Compound & Symmetry & System & Theory & Remark & Substitution energy E_sub [eV] \\
\hline
MgPd3In3 & R-3m & Pb substituting for In, 1 in 12 & PBEsol & - & 0.8 \\
wurtzite magnesium selenide & - & Sb_Mg defect, 1/24 substitution & PBEsol & - & 3.9 \\
Ir5Al6 & #12 & Sn_Al defect (12-fold site), 1/18 substitution & HSE06 & doubtful: it includes the strain energy of another functional's geometry & 1.8 \\
LaScGeO5 & #15 & Zr_La defect, 1/4 substitution & PET-OMat-S (machine-learned potential) & - & 2.3 \\
Hf3Ta4C7 & P-1 & Zr substituting for Hf (site 2 of 2), 1 in 6 & PET-OMat-S (machine-learned potential) & - & 0.2 \\
L12 trinickel silicide & - & Rh_Ni defect, 1/24 substitution & PET-OMat-S (machine-learned potential) & - & 0.2 \\
Na2Ge3P3 & #2 & Ba_Na defect (12-fold site), 1/8 substitution & PET-OMat-S (machine-learned potential) & - & -1.0 \\
A15 V3Ge & - & Cd_Ge defect, 1/8 substitution & PBEsol & - & 2.8 \\
Sr3BeN2O & #123 & Li_Be defect, 1/4 substitution & MACE-MPA-0 (machine-learned potential) & - & 2.3 \\
Ga3N2P & #156 & Si_Ga defect (next to 1 N), 1/12 substitution & HSE06 & - & 0.0 \\
Sr2CaPt7Al2 & #12 & Zn_Al defect, 1/6 substitution & r²SCAN & - & 1.1 \\
SrNi2Si2N & #139 & Ba_Sr defect, 1/5 substitution & vdW-DF & doubtful: it includes the strain energy of another functional's geometry & 0.3 \\